DFT results

## InGaZnO$_{4}$ (amorphous, quench rate = 270 K/ps), O atom (bonded to 3 In and 1 Ga; 2.91 Å from the defect) at an O vacancy holding one H (charge -1; as H on metal; the missing O was bonded to 2 In and 1 Ga; nearest metals Zn at 1.7 Å, In at 2.0 Å, In at 2.5 Å, Zn at 3.0 Å and Ga at 3.5 Å)
r²SCAN results
remark: not checked against measurements; a learned potential made the glass; it may ionize in a larger cell; metals trap two of the electrons, and in HSE06 such forms are almost never as stable as charge +1; without the cell's charged background, about 0.2 eV higher per unit of positive charge; with the core hole its sign may differ
O 1s binding energy shift in the initial-state approximation, relative to the O mean in the pristine film: 0.36 eV
initial-state O 1s core-level binding energy shift relative to the same atom in the defect-free structure: -0.26 eV